First-principles data

Within DFT (r2SCAN), tetragonal RbKH2F4 [I422, #97] (P = 4 GPa) is found to have a static dielectric constant of 5.
hexagonal PtScP [P-6m2, #187] was studied in hybrid DFT (HSE06) (remark: without LO-TO splitting), where its top zone-centre optical mode equals 362 cm-1.
Within DFT-PBEsol, hexagonal CaNaAt3 [P6_3/mmc, #194] is found to have a volume of 46 Å^3/atom.
Within SevenNet-l3i5 (machine-learned potential), Gd3InO [P-4m2] is found to have a bulk modulus K of 72 GPa.